DFT results

tetragonal Zr$_{4}$ScN$_{5}$ [I4/m], (110) surface plane, d$_{slab}$ = 15.2 Å by DFT-HSE06 → density of states within about 0.2 eV of the Fermi level 0.249 states/eV per atom
rhombohedral Cu$_{2}$CaSi [R$\bar{3}$m], (11$\bar{2}$0) surface plane, d$_{slab}$ = 8.1 Å by DFT-r2SCAN → density of states within about 0.2 eV of the Fermi level 0.359 states/eV per atom
rhombohedral In$_{3}$Mg$_{2}$ [R$\bar{3}$m], (10$\bar{1}$1) surface plane, d$_{slab}$ = 11.5 Å by DFT (LDA) → density of states within about 0.2 eV of the Fermi level 0.418 states/eV per atom
tetragonal FeHfScMg [P4mm], (110) surface plane, d$_{slab}$ = 10.8 Å by DFT-r2SCAN → density of states within about 0.2 eV of the Fermi level 0.607 states/eV per atom
Pd2Te3 [P-3m1] by HISS → density of states within about 0.2 eV of the Fermi level 0.455 states/eV per atom
monoclinic Sn$_{2}$TaS$_{6}$ [C2/m], ultrathin sheet, 1 ML by rVV10 → density of states within about 0.2 eV of the Fermi level 0.209 states/eV per atom
tetragonal La$_{5}$As$_{4}$S [I4/mmm] by r2SCAN+D4 → density of states within about 0.2 eV of the Fermi level 0.235 states/eV per atom
Ta$_{4}$N$_{5}$, (100)-oriented slab, thickness ≈ 14 Å, O substituted for the outermost N by DFT-HSE06 → density of states within about 0.2 eV of the Fermi level 0.227 states/eV per atom